| crystal | case | functional | remark | result |
|---|---|---|---|---|
| Hf(HI)NI2 adsorbed on Hf/N-terminated HfN(100) | - | rev-vdW-DF2 | - | shortest Hf–N bond length between adsorbate and surface 2.15 Å; minimum Hf-Hf bond length between adsorbate and surface 3.02 Å; shortest I–Hf bond length between adsorbate and surface 3.02 Å; shortest N–Hf bond length between adsorbate and surface 2.03 Å; largest Hf-I bond length inside the adsorbate 3.00 Å; I–H bond length in the adsorbate 1.70 Å |
| HfF₄ adsorbed on TiN(111) with a full monolayer of NH at the next N lattice sites | molecularly adsorbed at 1.08 per nm² | rev-vdW-DF2 | an idealized termination | shortest bond from adsorbate Hf to surface N 2.36 Å |
| Hf(NMe2)4 adsorbed on bare GaN(10-10) | molecularly adsorbed at 0.55 per nm² | r2SCAN+rVV10 | - | shortest bond from adsorbate Hf to surface N 2.15 Å; shortest bond from adsorbate N to surface Ga 1.97 Å; maximum change in Hf–N bond length upon adsorption 0.336 Å; maximum change in C–N bond length upon adsorption 0.037 Å |